Simulation summary

* reaction Ru(dmpd)2* → Ru(dmpd)* + dmpd* on Ru(0001) precovered with 0.6 dmpd per nm², 1.59 nm² cell, dmpd: 2,4-dimethylpentadienyl: r2SCAN+rVV10//rev-vdW-DF2 (remark: the same calculation in rev-vdW-DF2 missed its lab check on clean surfaces' barriers; the path may rise further; only an estimate, as no saddle converged) Ea from the adsorbed reactant 1.18 eV